DFT (r2SCAN) run on GaAs (F-43m), Te on As's site at the Ga core of the perfect 60° dislocation, Burgers vector 1/2⟨110⟩, line along ⟨110⟩, glide plane (111), core structure: glide set, with a 5/7 ring and a single period, one defect per 16.0 Å of line (remark: this method missed its lab check in Si; includes the potential of a charged line, which depends on the cell) finished: Eb to the dislocation (Eb > 0 attractive), EF − E_VBM = 0.16 eV = 0.33 eV, Eb to the dislocation (Eb > 0 attractive), EF − E_VBM = 0.72 eV = 0.33 eV
DFT (r2SCAN) run on SiC (P63mc), Mg on Si's site at the Si core of the Frank partial of vacancy type, 4H polytype, Burgers vector 1/4[0001], line along ⟨11-20⟩, fault plane (0001), lowest core structure found, one defect per 12.3 Å of line (remark: this method missed its lab check in Si; the clean core has a lower form, which was corrected for; the core shifts or is rebuilt, so it depends on the defects' spacing) finished: Eb to the dislocation (Eb > 0 attractive), EF − E_VBM = 0.57 eV = 3.81 eV, Eb to the dislocation (Eb > 0 attractive), EF − E_VBM = 1.74 eV = 2.15 eV
DFT (r2SCAN) run on Si (Fd3̄m), substitutional Tl on the Si site at a perfect screw dislocation, Burgers vector 1/2⟨110⟩, line along ⟨110⟩, core structure: glide set, reconstructed with a double period, one defect per 15.4 Å of line (remark: this method missed its lab check) finished: Eb to the dislocation (Eb > 0 attractive), EF − E_VBM = 0.21 eV = 0.73 eV, Eb to the dislocation (Eb > 0 attractive), EF − E_VBM = 0.57 eV = 0.58 eV